{"compound": "(10-10) face of GaN whose topmost Ga atoms each carry one NH2 and whose topmost N atoms each carry one H", "system": "band of the scissor of NH2 bonded to Ga (one mode per cell) at the reacting site after the step N-H* + SiMe3(NMe2) → N-SiMe3* + HNMe2, A_cell = 1.0 nm²", "method": "rev-vdW-DF2", "remark": "the product may have lower forms", "vibrational frequency in the harmonic approximation [cm^-1]": 1531}
{"compound": "clean germanium (100) surface with p(2×2) dimer buckling", "system": "band of the rock of CH3 bonded to N (the 2nd highest in wavenumber of 3 such; 4 modes per cell) at the reacting site after the step Hf(NMe2)4 → Hf(NMe2)3* + NMe2*, A_cell = 1.3 nm²", "method": "r2SCAN+rVV10", "remark": "the product may have lower forms", "harmonic vibrational frequency (intensity-weighted average) [cm^-1]": 1150, "harmonic frequency with H replaced by D [cm^-1]": 930}
{"compound": "otherwise hydrogen-covered silicon (110) face", "system": "band of the bend of GeH bonded to Ge and two Si (2 modes per cell) at the reacting site before the step CH3* + H* → CH4(g) (at two bonded surface atoms (Ge-CH3 and Ge-H)), A_cell = 1.3 nm²", "method": "r2SCAN+rVV10", "harmonic vibrational frequency (intensity-weighted average) [cm^-1]": 579, "harmonic frequency with H replaced by D [cm^-1]": 414}
{"compound": "α-cristobalite SiO2(101) slab bearing 4.9 single silanols (≡Si-OH) per square nanometer of surface", "system": "band of the bend of CH bonded to two C and Hf (mixed with the C-C stretch of CH bonded to two C and Hf; the 4th highest in wavenumber of 6 such; 4 modes per cell) at the reacting site before the step O-Hf(C5H5)2Cl* + H2O → O-Hf(C5H5)2(OH)* + HCl (earlier: HfCp2Cl2 binds at O-H and loses Cl as HCl), A_cell = 1.6 nm²", "method": "rev-vdW-DF2", "remark": "such values missed their lab check in r2SCAN+rVV10", "harmonic vibrational frequency (intensity-weighted average) [cm^-1]": 1011}